First-principles data

At the r2SCAN+U level, monoclinic LaMoF6 (C2/m) shows a nearest-neighbour bond length d(Mo–F) of 2.04 Å and a nearest-neighbour bond length d(La–F) of 2.42 Å.
At the r2SCAN+rVV10 level, PdBr3 (C2/c) shows a nearest-neighbour bond length d(Pd–Br) of 2.46 Å.
At the r2SCAN level, cubic Pd3TlH (Pm-3m) shows a nearest-neighbour bond length d(Pd–H) of 2.05 Å and a nearest-neighbour bond length d(Pd–Tl) of 2.89 Å.
According to r2SCAN, tetragonal Fe2Pd3Cu (P4/mmm) has a nearest-neighbour bond length d(Pd–Cu) of 2.63 Å and a nearest-neighbour bond length d(Fe–Pd) of 2.64 Å.
At the r2SCAN level, TmNiGe2 (Cmcm) shows a nearest-neighbour bond length d(Ni–Ge) of 2.26 Å and a nearest-neighbour bond length d(Tm–Ge) of 3.07 Å.
At the r2SCAN level, trigonal TiNbAs2 (P-3m1) shows a nearest-neighbour bond length d(Ti–As) of 2.60 Å and a nearest-neighbour bond length d(Nb–As) of 2.64 Å.
According to r2SCAN+rVV10, orthorhombic SrAs (Immm) has a first-neighbor distance r(As–As) of 2.49 Å and a nearest-neighbour bond length d(Sr–As) of 3.13 Å.
According to r2SCAN, cubic Hf4Ru7Si6 (Im-3m) has a nearest-neighbour bond length d(Ru–Si) of 2.49 Å and a nearest-neighbour bond length d(Hf–Ru) of 2.83 Å.
According to r2SCAN, cubic ordered TiTa0.5Nb0.5 (F-43m) has a nearest-neighbour bond length d(Ti–Nb) of 2.84 Å and a nearest-neighbour bond length d(Ti–Ta) of 2.84 Å.
According to r2SCAN, Ba8RhPd2In (P2/m) has a nearest-neighbour bond length d(Ba–Rh) of 3.04 Å, a nearest-neighbour bond length d(Ba–Pd) of 3.20 Å and a nearest-neighbour bond length d(Ba–In) of 3.46 Å.
According to r2SCAN, ZnAlON (Pca21) has a nearest-neighbour bond length d(Al–N) of 1.79 Å, a nearest-neighbour bond length d(Al–O) of 1.82 Å and a nearest-neighbour bond length d(Zn–N) of 1.94 Å.
At the r2SCAN level, tetragonal ordered CaZn2Ga0.5Al1.5 (P-4m2) shows a nearest-neighbour bond length d(Zn–Al) of 2.50 Å, a nearest-neighbour bond length d(Zn–Ga) of 2.59 Å and a nearest-neighbour bond length d(Ca–Zn) of 3.18 Å.
At the r2SCAN level, WPd2Cu (R3m) shows a nearest-neighbour bond length d(Pd–Cu) of 2.65 Å and a nearest-neighbour bond length d(W–Pd) of 2.72 Å.
According to r2SCAN, Zr2Bi (I4/mmm) has a first-neighbor distance r(Zr–Zr) of 2.97 Å and a nearest-neighbour bond length d(Zr–Bi) of 3.00 Å.
According to r2SCAN, tetragonal Pd15Sn4Sb (P4/mmm) has a nearest-neighbour bond length d(Pd–Sn) of 2.80 Å, a first-neighbor distance r(Pd–Pd) of 2.82 Å and a nearest-neighbour bond length d(Pd–Sb) of 2.83 Å.
At the r2SCAN level, EuMgRuH6 (F-43m) shows a nearest-neighbour bond length d(Ru–H) of 1.70 Å, a nearest-neighbour bond length d(Eu–H) of 2.50 Å and a nearest-neighbour bond length d(Mg–H) of 2.50 Å.
At the r2SCAN level, tetragonal Nb2VRh9 (P4/mmm) shows a first-neighbor distance r(Rh–Rh) of 2.66 Å, a nearest-neighbour bond length d(V–Rh) of 2.66 Å and a nearest-neighbour bond length d(Nb–Rh) of 2.71 Å.
At the r2SCAN+rVV10 level, orthorhombic BaAg2ZrS4 (I222) shows a nearest-neighbour bond length d(Zr–S) of 2.42 Å, a nearest-neighbour bond length d(Ag–S) of 2.45 Å and a nearest-neighbour bond length d(Ba–S) of 3.28 Å.
According to r2SCAN, tetragonal Ca2Pd3SnGe4 (P-4m2) has a nearest-neighbour bond length d(Pd–Ge) of 2.43 Å, a nearest-neighbour bond length d(Sn–Ge) of 2.72 Å and a nearest-neighbour bond length d(Ca–Ge) of 3.20 Å.
According to r2SCAN, monoclinic NaSr4F10 (C2/m) has a first-neighbor distance r(F–F) of 1.98 Å, a nearest-neighbour bond length d(Na–F) of 2.26 Å and a nearest-neighbour bond length d(Sr–F) of 2.49 Å.
According to r2SCAN+U, trigonal CoGeRuO6 (P-31c) has a nearest-neighbour bond length d(Ge–O) of 1.89 Å, a nearest-neighbour bond length d(Ru–O) of 1.92 Å and a nearest-neighbour bond length d(Co–O) of 2.09 Å.
At the r2SCAN level, tetragonal AmCmV2O8 (I-4m2) shows a nearest-neighbour bond length d(V–O) of 1.71 Å, a nearest-neighbour bond length d(Am–O) of 2.39 Å and a shortest Cm–O bond length of 2.39 Å.
At the r2SCAN+U level, monoclinic Na2UMoO6 (P2_1/c) shows a nearest-neighbour bond length d(Mo–O) of 2.00 Å, a nearest-neighbour bond length d(U–O) of 2.03 Å and a nearest-neighbour bond length d(Na–O) of 2.38 Å.
At the r2SCAN level, CuIn2S4 (Fd-3m) shows a nearest-neighbour bond length d(Cu–S) of 2.30 Å and a nearest-neighbour bond length d(In–S) of 2.62 Å.
According to r2SCAN+rVV10, hexagonal LaAgSb (P6_3/mmc) has a nearest-neighbour bond length d(Ag–Sb) of 2.83 Å, a nearest-neighbour bond length d(La–Ag) of 3.10 Å and a nearest-neighbour bond length d(La–Sb) of 3.31 Å.
At the r2SCAN level, CoRhPd (P3m1) shows a nearest-neighbour bond length d(Co–Rh) of 2.54 Å and a nearest-neighbour bond length d(Co–Pd) of 2.63 Å.
According to r2SCAN, CaScGa2 (P4/mmm) has a nearest-neighbour bond length d(Sc–Ga) of 2.90 Å and a nearest-neighbour bond length d(Ca–Ga) of 3.16 Å.
At the r2SCAN level, tetragonal ScMn2Pd9 (P4/mmm) shows a nearest-neighbour bond length d(Mn–Pd) of 2.75 Å, a first-neighbor distance r(Pd–Pd) of 2.76 Å and a nearest-neighbour bond length d(Sc–Pd) of 2.78 Å.
At the r2SCAN level, tetragonal LaSc3Ag4 (P4/mmm) shows a nearest-neighbour bond length d(Sc–Ag) of 2.93 Å and a nearest-neighbour bond length d(La–Ag) of 3.18 Å.
At the r2SCAN level, orthorhombic BaFeN3 (Cmcm) shows a first-neighbor distance r(N–N) of 1.23 Å, a nearest-neighbour bond length d(Fe–N) of 1.81 Å and a nearest-neighbour bond length d(Ba–N) of 2.92 Å.
According to r2SCAN+U, Cs2CrPu3O12 (C2/m) has a nearest-neighbour bond length d(Pu–O) of 1.89 Å, a nearest-neighbour bond length d(Cr–O) of 1.94 Å and a nearest-neighbour bond length d(Cs–O) of 3.27 Å.
According to r2SCAN, tetragonal Y6PdZn (I4/mmm) has a nearest-neighbour bond length d(Y–Pd) of 3.05 Å, a nearest-neighbour bond length d(Y–Zn) of 3.05 Å and a first-neighbor distance r(Y–Y) of 3.44 Å.